Simulation summary

## Cs2SnBr2F4 (I4/mmm)
hybrid DFT (HSE06) results
calculated direct band gap: 4.85 eV
calculated band gap with SOC: 4.73 eV
calculated lowest direct energy gap with spin–orbit effects: 4.73 eV